With r2SCAN, we obtain for amorphous hafnium oxide covered by Zr3Ta (remark: a learned potential made the glass; this method failed a lab check: effective work function on HfO₂) a Φ_m,eff of 3.473 eV.
Calculations on amorphous hafnium silicate covered by titanium with r2SCAN (remark: a learned potential made the glass; this method failed a lab check: effective work function on HfO₂) yield a Φ_m,eff of 3.922 eV.